Computed values

Formula; Symmetry; Case; Functional; Remark; Result
PuIn3; Pm-3m; -; mBEEF; -; "electronic DOS in a window of about ±0.4 eV centered on the Fermi energy 1.397 states/eV per atom; largest on-site spin moment 5.661 μ_B"
Sn2In3PdAg2Cu4; Pm, No. 6; ε_[001] = +3%, uniaxial; DFT (PBEsol); -; "electronic DOS in a window of about ±0.4 eV centered on the Fermi energy 0.358 states/eV per atom; longitudinal stress in uniaxial tension (+) or compression (−) 1.788 GPa"
GaHf4O8; F-43m, No. 216; -1.5% biaxial strain parallel to (001); DFT (PBEsol); -; "electronic DOS in a window of about ±0.4 eV centered on the Fermi energy 0.219 states/eV per atom; E(ε) − E(0) 2.527 meV per atom; mean in-plane normal stress in the tension-positive convention -1.640 GPa"
PtTaTe5; Cmcm, No. 63; -; rev-vdW-DF2; -; electronic DOS in a window of about ±0.4 eV centered on the Fermi energy 0.304 states/eV per atom
nickel digermanide; Cmce, No. 64; +2% biaxial (010) strain at constant perpendicular cell length; DFT (r2SCAN); -; "electronic DOS in a window of about ±0.4 eV centered on the Fermi energy 0.369 states/eV per atom; mean in-plane normal stress in the tension-positive convention 5.325 GPa"
BiCu6SbSe8; Amm2, No. 38; +3.6% biaxial (001) strain at constant perpendicular cell length; DFT (PBEsol); doubtful: the average over energy may be far from the value at the Fermi level itself, and can even change the other way; electronic DOS in a window of about ±0.4 eV centered on the Fermi energy 0.613 states/eV per atom
Al2Cu12MgLi; Imm2, No. 44; +1.6% biaxial strain parallel to (010); DFT (r2SCAN); -; "electronic DOS in a window of about ±0.4 eV centered on the Fermi energy 0.260 states/eV per atom; E(ε) − E(0) 5.081 meV per atom; mean in-plane normal stress in the tension-positive convention 4.080 GPa"
RhNiMnTa; I-4m2, No. 119; -; DFT (PBEsol); -; "electronic DOS in a window of about ±0.4 eV centered on the Fermi energy 0.838 states/eV per atom; largest on-site spin moment 2.390 μ_B"